{"formula": "tetragonal V5WSi2", "sg": "P-4m2, No. 115", "xc": "DFT-r2SCAN", "shear modulus [GPa]": 109, "Young's modulus [GPa]": 280, "Poisson ratio": 0.29, "density [g/cm³]": 7.82, "hydrostatic bulk modulus [GPa]": 222, "universal anisotropy index": 0.04}
{"formula": "tetragonal Zn2InSn2", "sg": "P4/mbm, No. 127", "xc": "DFT-r2SCAN", "interband ε2 (0.5 eV)": 237, "interband ε2 (0.75 eV)": 151, "interband ε2 (1 eV)": 103, "interband ε2 (1.25 eV)": 60, "interband ε2 (1.5 eV)": 43, "interband ε2 (2 eV)": 20}
{"formula": "monoclinic RbKCuBr4", "sg": "P21/m, No. 11", "xc": "r²SCAN+rVV10", "electron effective mass [electron masses]": 2.10}
{"formula": "NaAuGe", "sg": "Imm2", "xc": "DFT-r2SCAN", "elastic constant (C11) [GPa]": 110, "elastic constant (C12) [GPa]": 32.1, "elastic constant (C13) [GPa]": 65.4, "elastic constant (C22) [GPa]": 78.5, "elastic constant (C23) [GPa]": 39.5, "elastic constant (C33) [GPa]": 104}
{"formula": "cubic YNi4In", "sg": "F-43m, No. 216", "xc": "DFT-r2SCAN", "states at the Fermi level per eV per atom of its element (Y 4d)": 0.23, "states at the Fermi level per eV per atom of its element (Ni 3d)": 0.75, "states at the Fermi level per eV per atom of its element (In 5s)": 0.052, "states at the Fermi level per eV per atom of its element (In 5p)": 0.36}
{"formula": "triclinic Ba8SrCa3W4O24", "sg": "P-1, No. 2", "xc": "DFT-r2SCAN", "electron effective mass [electron masses]": 0.92}
{"formula": "cubic Fe4RhPd", "sg": "F-43m, No. 216", "xc": "DFT-r2SCAN", "electrons per atom (filled shells, Fe 3d)": 6.7, "band centre from the Fermi level (filled shells, Fe 3d) [eV]": -2.62, "electrons per atom (filled shells, Rh 4d)": 8.4, "band centre from the Fermi level (filled shells, Rh 4d) [eV]": -2.26, "electrons per atom (filled shells, Pd 4d)": 9.3, "band centre from the Fermi level (filled shells, Pd 4d) [eV]": -3.12}
{"formula": "trigonal KPbNpCl6", "sg": "P-31c, No. 163", "xc": "r²SCAN+U", "other spins edge below the valence band top [eV]": 1.76, "other spins edge above the conduction band bottom [eV]": 0.54}
{"formula": "tetragonal CaRhSn3", "sg": "I4mm, No. 107", "xc": "DFT-r2SCAN", "interband ε2 (0.5 eV)": 57, "interband ε2 (0.75 eV)": 40, "interband ε2 (1 eV)": 55, "interband ε2 (1.25 eV)": 40, "interband ε2 (1.5 eV)": 20, "interband ε2 (2 eV)": 18}
{"formula": "BaRh2Sn2", "sg": "P21/c", "xc": "DFT-r2SCAN", "nearest neighbours (Rh–Sn) [Å]": 2.56, "nearest neighbours (Ba–Rh) [Å]": 3.35}
{"formula": "tetragonal CaAg2Ga2", "sg": "P4/nmm, No. 129", "xc": "DFT-r2SCAN", "field gradient Vzz (Ca) [×10²¹ V/m²]": 1.00, "field gradient's asymmetry (Ca)": 0.00, "quadrupole coupling size (Ca) [MHz]": 0.987, "highest NQR line (Ca) [MHz]": 0.211}
{"formula": "hexagonal Hf3Mn3Ge2Si", "sg": "P-62m, No. 189", "xc": "DFT-r2SCAN", "mean Bader basin volume (Hf) [Å³]": 14.6, "mean Bader basin volume (Mn) [Å³]": 13.7, "mean Bader basin volume (Ge) [Å³]": 21.4, "mean Bader basin volume (Si) [Å³]": 18.1}